Simulation summary

| Formula | Symmetry | System | Method | Remark | Result |
|---|---|---|---|---|---|
| trigonal LaScPt$_{2}$Ge$_{2}$ | P$\bar{3}$m1 | - | rev-vdW-DF2 | - | density of states within about 0.2 eV of the Fermi level 0.386 states/eV per atom |
| cubic ordered Hf$_{0.75}$Ti$_{0.25}$O$_{2}$ | P$\bar{4}$3m | - | DFT-r2SCAN | - | volume 10.6 Å³ per atom |
| tetragonal Ca$_{3}$MgCu$_{2}$ | P4/mmm | +0.5% biaxial strain in the (100) plane | PBEsol+D3(BJ) | - | density of states within about 0.2 eV of the Fermi level 0.829 states/eV per atom |
| cubic V$_{6}$RhSi | Pm$\bar{3}$ | - | DFT-r2SCAN | doubtful | electron-phonon coupling constant λ 1.217; electrons' mean free path at 300 K 1.230 nm |
| scheelite ZrGeO$_{4}$ | - | +1.5% biaxial strain in the (001) plane, other dimensions held | DFT-PBEsol | - | calculated band gap 3.72 eV |
| orthorhombic Ra$_{2}$SrS$_{3}$ | Immm | - | HSE12 | - | calculated band gap 3.52 eV |
| rhombohedral SrPtZn$_{2}$ | R3m | - | vdW-DF | doubtful | Drude plasma energy (along c) 3.429 eV; resistivity times mean free path, ρλ (along c) 22.74 10⁻¹⁶ Ω m² |
| Y4PdZn2Al | R-3m | - | vdW-DF-C09 | doubtful: it includes the strain energy of another functional's geometry | formation energy -0.52 eV per atom |
| monoclinic Sc$_{6}$As$_{2}$PS$_{3}$ | C2/m | - | DFT-HSE06 | - | formation energy -1.87 eV per atom |
| cubic MgScPtRh | F$\bar{4}$3m | - | DFT-PBEsol | - | bulk modulus 146 GPa |
| tetragonal LuBiO$_{2}$I$_{2}$ | P4mm | - | optB88-vdW | - | elastic constant C13 14.35 GPa; elastic constant C33 30.92 GPa; elastic constant C44 11.74 GPa; Poisson's ratio (Hill average) 0.246 |
| triclinic RuAl$_{7}$ | P$\bar{1}$ | - | DFT-r2SCAN | - | phonon-limited resistivity at 300 K 29.1 μΩ cm |
| monoclinic Ti$_{2}$HgBr$_{4}$ | C2/m | - | DFT-r2SCAN | - | lattice constant a 19.46 Å; lattice constant b 3.423 Å; lattice constant c 6.200 Å; density 4.956 g/cm³; mean distance to the nearest neighbour 2.714 Å; β of the conventional cell 91.70 ° |
| open-framework Si (Si24) | - | +0.5% biaxial strain in the (010) plane | DFT-HSE06 | - | longest distance from Si to its first shell of neighbours 2.380 Å; strain normal to the (010) plane -0.197 % |
| RbK2InCl4 | No. 10 | -0.75% (001) biaxial strain | DFT-r2SCAN | - | volume 32.5 Å³ per atom |
| rhombohedral Zr$_{2}$Co$_{3}$Al | R$\bar{3}$m | - | TPSS | doubtful: it includes the strain energy of another functional's geometry | formation energy -0.43 eV per atom |
| orthorhombic HfPt$_{3}$Zr$_{4}$N$_{2}$ | Fmmm | - | MACE-MPA-0 (machine-learned potential) | doubtful: it relaxed to a cell whose proportions differ from the given one's by over 8% | shear modulus (Hill average) 45.46 GPa; Young's modulus (Hill average) 124.0 GPa; Poisson's ratio (Hill average) 0.364; longitudinal speed of sound in a polycrystal 4.277 km/s; transverse speed of sound in a polycrystal 1.979 km/s; elastic Debye temperature 260.4 K |
| Ta2AsP | R3m | - | DFT (LDA) | - | density of states within about 0.2 eV of the Fermi level 0.596 states/eV per atom; mean Fermi velocity 4.268 10⁵ m/s |
| Cu2SiS3 | Cmc21 | -2% biaxial strain in the (001) plane | SevenNet-l3i5 (machine-learned potential) | - | energy relative to the unstrained cell 6.751 meV/atom; mean in-plane stress, positive in tension -3.093 GPa |
| rhombohedral ordered In$_{0.25}$Al$_{0.75}$P | R3m | - | DFT-PBEsol | - | lowest optical phonon at the zone centre (negative if imaginary) 56.25 cm⁻¹; mean lattice thermal conductivity at 300 K 30.10 W/(m K); lattice thermal conductivity across the c axis at 300 K 38.56 W/(m K); mean lattice thermal conductivity at 300 K with a single isotope of each element 30.16 W/(m K) |
| trigonal BaRhO$_{6}$I | P312 | - | DFT-PBEsol | - | lowest optical phonon at the zone centre (negative if imaginary) 92.71 cm⁻¹; mean electronic relative permittivity 5.650; long-wavelength refractive index (mean over directions) 2.377; birefringence (extraordinary less ordinary index) -0.711 |
| Mg3Hf3Cu3Zn2In | Imm2 | - | AM05 | doubtful: it includes the strain energy of another functional's geometry | formation energy -0.10 eV per atom |
| monoclinic Li$_{2}$Ta$_{3}$Nb$_{3}$O$_{16}$ | C2 | - | DFT-PBEsol | - | longitudinal speed of sound in a polycrystal 5.347 km/s; transverse speed of sound in a polycrystal 3.028 km/s; elastic Debye temperature 445.2 K |
| tetragonal BaGaAlSe$_{4}$ | P4/nbm | - | DFT-PBEsol | - | formation energy -1.19 eV per atom |